Calculations on Sn2SSe [P21/m] with revPBE+SOC (remark: doubtful: it includes the strain energy of another functional's geometry) yield a total energy with respect to the Pmn21-ordered phase of 0.075 meV/atom.

With DFT (r2SCAN), we obtain for FeNiB2 (iron nickel boride) [P21/c] (remark: doubtful: it includes the strain energy of another functional's geometry) a total energy with respect to the Pmn21-ordered phase of -26.35 meV/atom.

With DFT (PBE), we obtain for MgZnO2 (magnesium zinc oxide) [Pmc21] a total energy with respect to the Pmn21-ordered phase of -2.012 meV/atom.

Calculations on Zn3WN4 (zinc tungsten nitride) [P21] with DFT (PBE) (remark: doubtful: it includes the strain energy of another functional's geometry) yield a total energy with respect to the Pmn21-ordered phase of 154.6 meV/atom.

Calculations on HfZrSi2 (hafnium zirconium silicide) [Pmc21] with PET-OMAD-S (machine-learned potential) yield a total energy with respect to the Pmn21-ordered phase of 1.556 meV/atom.

With DFT (r2SCAN), we obtain for YTaO4 [Pmma] a total energy with respect to the Pmn21-ordered phase of 167.9 meV/atom.

Calculations on GeSiO4 [P21/c] with rigid-ion Morse (force field) yield a total energy with respect to the Pmn21-ordered phase of -0.154 meV/atom.

Calculations on W2S3Se [Cm] with DFT-LDA (remark: doubtful: it includes the strain energy of another functional's geometry) yield a total energy with respect to the Pmn21-ordered phase of 4.189 meV/atom.